{"formula": "HgZn4S5", "sg": "I-4", "xc": "r²SCAN+rVV10", "bulk elastic modulus [GPa]": 77}
{"formula": "CeHf2N4", "sg": "Cmcm", "xc": "DFT (r2SCAN)", "bulk elastic modulus [GPa]": 216}
{"formula": "AgCuHgGeS4", "sg": "I-4", "xc": "hybrid DFT (HSE06)", "calculated Eg^dir [eV]": 1.04}
{"formula": "CaZn2As2", "sg": "P-3m1, no. 164", "xc": "r²SCAN+rVV10", "ΔEf [eV per atom]": -0.80}
{"formula": "AlSbSe3", "sg": "Cmc21", "xc": "hybrid DFT (HSE06)", "calculated band gap [eV]": 2.01}
{"formula": "Gd2Ni2Sn", "sg": "Immm, no. 71", "xc": "r²SCAN+rVV10", "magnetic moment per atom [Bohr magnetons per atom]": 2.91}
{"formula": "ordered Ba0.5Ca0.5Te2", "sg": "I422, no. 97", "xc": "r²SCAN+rVV10", "density ρ [g/cc]": 5.42, "energy relative to competing phases [meV atom⁻¹]": 77, "atomization energy per atom [eV per atom]": 3.70}
{"formula": "LaY15Au16", "sg": "Fm-3m", "xc": "DFT (r2SCAN)", "volume per atom [Å³ per atom]": 23.3}
{"formula": "Mg8Cd8OTe3Se12", "sg": "C2, no. 5", "case": "(20-3) face", "xc": "DFT (r2SCAN)", "specific surface energy [J m⁻²]": 0.41}
{"formula": "ZnHfN2", "sg": "Pna21, no. 33", "xc": "DFT (r2SCAN)", "calculated band gap [eV]": 2.94}
{"formula": "Cd2SnSiP4", "sg": "I-4, no. 82", "xc": "a calculation of effective masses (r²SCAN on HSE06's structure, without spin-orbit coupling)", "splitting between the spin-up and spin-down valence band maxima [eV]": 0.00}
{"formula": "Sc5TaN6", "sg": "C2/m", "xc": "DFT-PBEsol", "volume per atom [Å³ per atom]": 10.9}